First-principles data

| Crystal | Symmetry | System | Theory | Remark | Result |
|---|---|---|---|---|---|
| monoclinic InGaZnO$_4$ (indium gallium zinc oxide) | P2/m | pair made of a nitrogen dopant on an oxygen site and an oxygen vacancy, Ga and Zn ordered in rows, charge -1, on the O site with 2 Ga at 1.88 to 2.15 Å and 2 Zn at 1.97 Å and the O site with 2 Ga at 1.90 Å and 2 Zn at 1.99 to 2.34 Å, atom: Ga with 1 N at 1.86 Å and 3 O at 1.86 to 1.89 Å, 1.9 Å from the defect | r²SCAN | - | ground-state Bader charge of Ga 1.79 e; shift in the QTAIM atomic charge of Ga from its value in the defect-free crystal -0.14 e |
| bare GaN(10$\bar{1}$0) surface | - | surface Ga atom (bonded to 3 N, and to Cl of the adsorbate; 0.1 Å below the adsorbate-free surface's top heavy atom; one of 2 alike) beside the adsorbed product of the step MoO2Cl2 → MoO2Cl* + Cl*, adsorbate coverage of 1.01 per nm² | r²SCAN on r²SCAN+rVV10 geometries | the product may have lower forms | Bader charge on Ga in the ground state 1.58 e; net Bader charge of the core-ionized gallium atom, core-hole charge included 1.89 e; spread of initial-state Ga 2p3/2 binding-energy shifts over like sites (maximum minus minimum) 0.25 eV |
| monoclinic gallium sesquioxide | - | lead dopant on a gallium site, charge +1, on the Ga site with 6 O at 1.94 to 2.07 Å, atom: Ga with 4 O at 1.82 to 1.86 Å, 3.4 Å from the defect | r²SCAN | - | ground-state Bader charge of Ga 1.92 e; shift in the QTAIM atomic charge of Ga from its value in the defect-free crystal 0.01 e |